Computed values

When MeCpRh(CHD)/O2/H2 thermal ALD of Rh on Rh(111) (doses: 10 Pa for 2 s then 100 Pa for 10 s then 100 Pa for 10 s, with 5 s purges, chd: 1,3-cyclohexadiene) is calculated with a mean-field microkinetic model on rev-vdW-DF2 (worse than guessing on published processes) (remark: this model missed its lab check; the model has no sink for the precursor's carbon, so any that stays limits growth; no sign that the precursor is stable; the precursor may go on decomposing, so the real window may end far lower; the film may be impure), the ALD window upper limit (scan range 50–400 °C) is 400 °C.
We ran a mean-field microkinetic model on rev-vdW-DF2 (worse than guessing on published processes) on thermal ALD of Cu on Cu(111) from Cu(hfac)2, then O2, then H2 (doses: 10 Pa for 2 s then 100 Pa for 10 s then 100 Pa for 10 s, with 5 s purges, hfac: hexafluoroacetylacetonate) (remark: this model missed its lab check; the precursor already loosens a ligand as it lands; the model has no sink for the precursor's carbon, so any that stays limits growth; no sign that the precursor is stable; saturation is unsure, as dense layers rebuild the surface; the precursor may go on decomposing, so the real window may end far lower; the film may be impure) and found that its ALD window upper limit (scan range 50–400 °C) is 400 °C.
When thermal ALD of Ir on Ir(111) using sequential pulses of Ir(hfac)(CO)2, HI and H2 (doses: 10 Pa for 2 s then 100 Pa for 10 s then 100 Pa for 10 s, with 5 s purges, hfac: hexafluoroacetylacetonate) is calculated with a mean-field microkinetic model on r2SCAN+rVV10//rev-vdW-DF2 (worse than guessing on published processes) (remark: this model missed its lab check; the model has no sink for the precursor's carbon, so any that stays limits growth; no sign that the precursor is stable), the ALD window upper limit (scan range 50–400 °C) is 400 °C.